Calculated properties

Q: What does DFT (r2SCAN) give for ordered Mg$_{0.25}$Cd$_{0.75}$Te (#160)?
A: The hole mass (harmonic mean over directions) is 0.274 m_e.

Q: What does DFT (r2SCAN) give for YSe2 (Immm)?
A: The density is 5.294 g/cm³, the mean distance to the nearest neighbour is 2.659 Å, the lattice constant a is 4.085 Å, the lattice constant b is 5.678 Å, the lattice constant c is 13.35 Å and the mean distance from the Y site to its 6 nearest neighbours is 2.945 Å.

Task: estimate the PET-MAD-S 1.6 (machine-learned potential) result for ordered CaHf$_{0.5}$Zr$_{0.5}$Sb$_2$ (#10).
Answer: bulk modulus 57 GPa

Task: estimate the DFT (r2SCAN) result for Fe1 Ir8 (#139).
Answer: density 20.98 g/cm³, mean distance to the nearest neighbour 2.695 Å, lattice constant a 8.118 Å, lattice constant c 3.827 Å and mean distance from the Fe site to its 12 nearest neighbours 2.698 Å